DFT results

DFT-PBEsol run on rhombohedral Na2CdSnCl6 [R3, No. 146] finished: hole conductivity effective mass (directional harmonic mean) = 1.472 m₀
DFT-PBEsol run on orthorhombic perovskite BiInO3 [Pna21, No. 33], +1.6% strain applied along the [010] axis finished: average electron effective mass = 0.95 m₀
DFT-r2SCAN run on Zn2Hg2STe3 [R3m] finished: theoretical density = 6.655 g/cc, ⟨d_NN⟩ = 2.583 angstrom, lattice parameter a = 4.375 angstrom, c-axis lattice parameter = 42.77 angstrom, Zn-site bond length averaged over the 4 nearest neighbours = 2.618 angstrom
DFT-HSE06 run on cubic PtAg3 [Pm-3m, No. 221], P = 8 GPa finished: calculated band gap = 0.0 eV
optB88-vdW run on tetragonal Hf3Te2 [I4/mmm, No. 139], +2.25% strain applied along the [100] axis finished: electronic DOS in a window of about ±0.2 eV centered on the Fermi energy = 0.463 states/eV per atom
DFT-r2SCAN run on rhombohedral La2AlInO6 [R-3, No. 148] (remark: doubtful) finished: hole conductivity effective mass (directional harmonic mean) = 1.557 m₀
DFT (LDA) run on orthorhombic CaAu2SiS4 [I222, No. 23] finished: average electron effective mass = 0.40 m₀
rigid-ion Morse (force field) run on tetragonal Sr2Sc2O5 [P4/mmm, No. 123], (100)-plane biaxial strain: -1.5% finished: strain-induced change in total energy = 3.372 meV per atom, average in-plane stress (σ_xx + σ_yy)/2 (tensile > 0) = -2.574 GPa